DFT results

* ordered GeSe0.25S0.75 (P-1), Hf-on-Ge substitution (Hf_Ge), ordered alloy, Wyckoff position 2i, coordinated by 3 S at an average distance of 2.44 Å: r2SCAN+rVV10 (remark: the spin is unsure) number of unpaired electrons (q = +2) 0.0, number of unpaired electrons (q = +1) 1, number of unpaired electrons (q = 0) 0.0, Hf site-projected magnetic moment inside the PAW augmentation sphere, defect charge +1 0.39 μB
* ferroelectric LiNbO3 (R3c), Re on Nb's site: r²SCAN (remark: the spin is unsure) number of unpaired electrons (q = +2) 0.0, number of unpaired electrons (q = +1) 1, number of unpaired electrons (q = 0) 2, number of unpaired electrons (q = -1) 3, Re site-projected magnetic moment inside the PAW augmentation sphere, defect charge +1 0.71 μB, Re site-projected magnetic moment inside the PAW augmentation sphere, defect charge 0 1.47 μB
* luzonite Ga0.75Al0.25As (P-43m), Sb-on-Al substitution (Sb_Al), atomically ordered alloy: r²SCAN number of unpaired electrons (q = +2) 0.0, number of unpaired electrons (q = +1) 1, number of unpaired electrons (q = 0) 0.0, Sb site-projected magnetic moment inside the PAW augmentation sphere, defect charge +1 0.08 μB
* ceria (CeO2) (Fm-3m), Li on Ce's site: r²SCAN (remark: the spin is unsure) number of unpaired electrons (q = +1) 2, number of unpaired electrons (q = 0) 1, number of unpaired electrons (q = -3) 0.0, Li site-projected magnetic moment inside the PAW augmentation sphere, defect charge +1 0.00 μB, Li site-projected magnetic moment inside the PAW augmentation sphere, defect charge 0 0.00 μB
* wurtzite InN (P63mc), Ag on In's site: r²SCAN (remark: the spin is unsure) number of unpaired electrons (q = +2) 0.0, number of unpaired electrons (q = +1) 3, Ag site-projected magnetic moment inside the PAW augmentation sphere, defect charge +1 0.52 μB
* CdI2-type HfS2, Ni-on-Hf substitution (Ni_Hf): r2SCAN+rVV10 number of unpaired electrons (q = 0) 0.0, number of unpaired electrons (q = -1) 1, number of unpaired electrons (q = -2) 2, Ni site-projected magnetic moment inside the PAW augmentation sphere, defect charge -1 0.79 μB, Ni site-projected magnetic moment inside the PAW augmentation sphere, defect charge -2 1.39 μB
* C1 N4 Si2 (Aea2), S-on-N substitution (S_N), Wyckoff 8b site, 1-fold coordinated by C, mean neighbour distance 1.21 Å: r²SCAN number of unpaired electrons (q = -2) 1, S site-projected magnetic moment inside the PAW augmentation sphere, defect charge -2 0.00 μB
* B-Nb2O5, Ar interstitial (Ar_i): r²SCAN (remark: the spin is unsure; a lower state may be missing) number of unpaired electrons (q = +4) 0.0, number of unpaired electrons (q = 0) 0.0
* MgZnO2 (Pmc21), Ba on Zn's site, an ordered alloy: r²SCAN number of unpaired electrons (q = +1) 1, number of unpaired electrons (q = 0) 0.0
* ordered AlSb0.5As0.5 (P-4m2), Be-on-Al substitution (Be_Al), atomically ordered alloy: r2SCAN+rVV10 number of unpaired electrons (q = 0) 1, number of unpaired electrons (q = -1) 0.0, Be site-projected magnetic moment inside the PAW augmentation sphere, defect charge 0 0.03 μB
* cubic Sc2O3, Ni interstitial (Ni_i): r²SCAN (remark: a lower state may be missing) number of unpaired electrons (q = +4) 0.0, number of unpaired electrons (q = +3) 1, number of unpaired electrons (q = +2) 2, number of unpaired electrons (q = +1) 1, number of unpaired electrons (q = 0) 0.0, Ni site-projected magnetic moment inside the PAW augmentation sphere, defect charge +3 0.81 μB
* ordered Ga0.5Al0.5Sb (P-4m2), Pt-on-Ga substitution (Pt_Ga), atomically ordered alloy: r2SCAN+rVV10 (remark: the spin is unsure; a lower state may be missing) number of unpaired electrons (q = 0) 1, Pt site-projected magnetic moment inside the PAW augmentation sphere, defect charge 0 0.24 μB
* HfO2 (Pca21), Co on Hf's site: r²SCAN number of unpaired electrons (q = +2) 1, number of unpaired electrons (q = +1) 2, number of unpaired electrons (q = -1) 4, number of unpaired electrons (q = -2) 3, number of unpaired electrons (q = -3) 2, number of unpaired electrons (q = -5) 0.0